When Y3PtAu2In3 (space group P31m) is calculated with DFT-r2SCAN, the density of states within about 0.4 eV of the Fermi level is 0.479 states/eV per atom.
When Sc3Hf2N4 (space group C2/m) is calculated with DFT-PBEsol, the formation energy is -1.83 eV per atom.
We ran MGGAC on a Ni₂AuZn(100) slab (space group I4̄m2, no. 119) (film 5.6 angstroms in thickness) and found that its density of states within about 0.2 eV of the Fermi level is 1.172 states/eV per atom.
We ran r2SCAN+rVV10 on Sc substituting for Mo (next to 4 S and 2 Se) in Mo3ReS4Se4 (space group Imm2) (1 in 6) and found that its substitution energy is -2.37 eV.
When a Pb atom occupying a Hf lattice site (Pb_Hf) in HfNb₅C₃N₃ (space group P3m1, no. 156) (1 of 4 replaced) is calculated with DFT-HSE06, the substitution energy is 8.28 eV.
We ran DFT-PBEsol on ZrTi₂Nb₆ (space group C2/m, no. 12) and found that its lowest optical phonon at the zone centre (negative if imaginary) is 94.84 cm⁻¹.
When a KCdBiCl₆(112̄0) slab (space group P312, no. 149) (film 6.9 angstroms in thickness) is calculated with DFT-r2SCAN, the surface energy is 0.19 J/m².
We ran vdW-DF2 on a neutral Co antisite on the Ga site (Co_Ga) (site 3 of 3) in Fe₃Co₂Ga₃ (space group R3m, no. 160) (48-atom simulation cell, with respect to the elemental phases) (remark: doubtful: it includes the strain energy of another functional's geometry) and found that its formation energy is 0.10 eV.
We ran AM05 on HfZrNbN₂ (space group R3m, no. 160) and found that its density of states within about 0.4 eV of the Fermi level is 0.366 states/eV per atom.
When Nb₂S₅ (space group C2/c, no. 15) is calculated with DFT-r2SCAN, the electron effective mass is 0.26 electron masses.
We ran DFT-PBEsol on a neutral missing Ni atom (v_Ni) (site 4 of 5) in Mn₃FeNi₁₂ (space group Cmmm, no. 65) (32-atom simulation cell, with respect to the elemental phases) and found that its formation energy is 2.05 eV.
We ran DFT-r2SCAN on a thin (010)-oriented layer of Ga₃PAs₂ (thickness ≈ 10 Å, indexed as {10-10} in the underlying hexagonal cell, Sb substituted for the outermost As) and found that its ionization energy is 4.09 eV.